Task: estimate the r2SCAN result for BaAu2InGe in P4/nmm.
Answer: resistivity times mean free path along worst axis 23.0 ×10⁻¹⁶ Ω m²

Task: estimate the r2SCAN result for La4PdAu3 in Pmm2.
Answer: resistivity times mean free path along worst axis 17.3 ×10⁻¹⁶ Ω m²

Q: What does r2SCAN give for ZnCu₂NiY in Imm2?
A: The resistivity times mean free path along worst axis is 14.3 ×10⁻¹⁶ Ω m².

Q: What does r2SCAN give for CoNi2Ir8 in C2/m?
A: The resistivity times mean free path along worst axis is 17.3 ×10⁻¹⁶ Ω m².

Task: estimate the r2SCAN result for CaY2ScCo in P4/mmm.
Answer: resistivity times mean free path along worst axis 29.3 ×10⁻¹⁶ Ω m²

Task: estimate the r2SCAN result for Cu₃Se₂Br in Cc.
Answer: resistivity times mean free path along worst axis 21.5 ×10⁻¹⁶ Ω m²

Task: estimate the r2SCAN result for Sc4AsP2Se in P2/m.
Answer: resistivity times mean free path along worst axis 23.7 ×10⁻¹⁶ Ω m²

Task: estimate the r2SCAN result for GaIn₄Ag₂ in C2/m.
Answer: resistivity times mean free path along worst axis 15.3 ×10⁻¹⁶ Ω m²

Q: What does r2SCAN give for Zn₃AgLa in Cmcm?
A: The resistivity times mean free path along worst axis is 20.8 ×10⁻¹⁶ Ω m².

Q: What does r2SCAN give for AuNi₂Sc₈ in C2/m?
A: The resistivity times mean free path along worst axis is 68.0 ×10⁻¹⁶ Ω m².

Q: What does r2SCAN give for Mg2TiFeRh4 in P4/mmm?
A: The resistivity times mean free path along worst axis is 29.1 ×10⁻¹⁶ Ω m² and the spin polarisation of current is 42 %.

Q: What does r2SCAN give for Fe3Pd4 in C2/m?
A: The resistivity times mean free path along worst axis is 14.2 ×10⁻¹⁶ Ω m² and the spin polarisation of current is 60 %.